DFT results

- 2H-aluminum nitride, Si-Hf pair (Si$_\text{Al}$–Hf$_\text{Al}$), charge -1, spin 1/2, about Cs symmetry, nucleus: Al with 4 N at 1.88 to 1.90 Å, 5.29 Å from the atom with the most spin, mean of 2 alike: r2SCAN on HSE06 geometries ²⁷Al C$_{Q}$ 1.70 MHz, N↑ − N↓ in the atom's Voronoi cell 0.004 electrons